Within LDA, Ag₃Al [C2/c] (remark: doubtful: it includes the strain energy of another functional's geometry) is found to have an E_form of -0.1 eV atom⁻¹. Within PBEsol, K2MgCoH6 [P-3m1] is found to have a compression modulus of 23 GPa. Within r2SCAN, Zr₂ZnIn [Pmmm] is found to have an electronic density of states near the Fermi level (within about 0.2 eV) of 0.686 states/eV per atom and an average electron speed at the Fermi level of 3.609 10⁵ m/s. Within HSE06, a (110)-oriented surface of Li₂ZnGeO₄ [Pmn2₁] (d_slab = 8.2 Å) is found to have a surface energy per unit area of 0.7 J/m^2. A neutral oxygen vacancy defect (4-fold site) in CsFeMo₂O₈ [P3̄] (supercell size: 36 atoms) was studied in HSE06 (remark: not the ground state; doubtful), where its theoretical largest gap near EF equals 2.484 eV, its theoretical energy gap between occupied and unoccupied states equals 0.000 eV, its total magnetic moment per cell equals 13 Bohr magnetons and its highest spin magnetic moment among all atomic sites equals 4.146 Bohr magnetons. Within r2SCAN, the (100) surface of InAl2P2Sb [I-4m2] (4.1 Å film) is found to have an electron affinity (EA) of 3.4 eV. Experiment gives bulk Te (hexagonal, P3121) a band gap of 0.33 eV. The (0001) surface of trigonal Te [P3121] (15.9 Å film) was studied in WC, where its theoretical electronic band gap equals 0.0 eV. Within BEEF-vdW, a sulfur-for-oxygen substitution (site 5 of 7) in Ba₂Ti₁₃O₂₂ [Cmce] (substituted fraction x = 1/44) is found to have an energy of substitution of 4.1 eV. La2PtPdAs2 [P-6m2] was studied in MACE-MPA-0 (machine-learned potential), where its cell volume per atom equals 23 Å³/atom. Y₆MnSn₂ [P6̄2m] was studied in HISS, where its theoretical electronic band gap equals 0.0 eV. Within PBEsol+D3(BJ), a neutral Te interstitial in CsLaTe2 [P63/mmc] (32-atom cell, from the pure elements) (remark: doubtful: it includes the strain energy of another functional's geometry) is found to have an E_form of 0.6 eV. Within r2SCAN, Y₈Ag₂Ga [C2/m] is found to have a theoretical electronic band gap of 0.0 eV. Within PBEsol+DMFT, a copper-for-silicon substitution in sinoite (Si₂N₂O) (substituted fraction x = 1/16) is found to have a maximum PM-phase persistent d-shell moment of 0.096 Bohr magnetons and a largest instantaneous d-shell moment m_inst of 0.595 Bohr magnetons. La₄AuAg₂Ga [R3̄m] was studied in HSE06, where its theoretical electronic band gap equals 0.0 eV. Within HSE06, a (100)-oriented surface of MgNb₂Ir₂ [P4/mbm] (d_slab = 15.3 Å) (remark: doubtful: it includes the strain energy of another functional's geometry) is found to have a surface energy per unit area of 2.7 J/m^2. Within r2SCAN, Ag₂Si₄BiAs₅ [P1] is found to have an average distance from Bi to its 4 nearest neighbors of 2.710 angstrom. A (101̄0)-oriented surface of YGa₃Al₂ [P3̄m1] (d_slab = 7.8 Å) was studied in r2SCAN, where its electronic density of states near the Fermi level (within about 0.2 eV) equals 0.326 states/eV per atom. Within PBEsol+DMFT, Mg₁₄NbGa [P6̄m2] is found to have a maximum PM-phase persistent d-shell moment of 0.513 Bohr magnetons and a largest instantaneous d-shell moment m_inst of 2.000 Bohr magnetons. Within HSE06, a titanium-for-copper substitution in ilmenite-type CuVO₃ [R3̄] (substituted fraction x = 1/8) is found to have a total magnetic moment per cell of 3 Bohr magnetons and a highest spin magnetic moment among all atomic sites of 0.824 Bohr magnetons. Nb₂MoNi [P4/mmm] was studied in r2SCAN, where its E_form equals -0.1 eV atom⁻¹. Rb₂AcLaS₄ [P2/m] was studied in r2SCAN, where its length of lattice vector a equals 7.601 angstrom, its unit cell dimension b equals 4.388 angstrom and its c lattice constant equals 8.082 angstrom. MgCo₂AsP [Fmm2] was studied in r2SCAN, where its speed of sound (shear waves, polycrystal) equals 2.951 km s⁻¹ and its ΘD (elastic) equals 413.0 K. YSc₄In₃N₈ [P2/m] was studied in HSE06, where its theoretical largest gap near EF equals 2.144 eV and its theoretical energy gap between occupied and unoccupied states equals 2.144 eV. Within BEEF-vdW, a neutral aluminum antisite on the yttrium site (next to 6 B, 12 Ni and 2 Y) in YNi₃AlB [P6/mmm] (36-atom cell, chemical potentials of the pure elements) (remark: doubtful: it includes the strain energy of another functional's geometry) is found to have an E_form of 1.3 eV.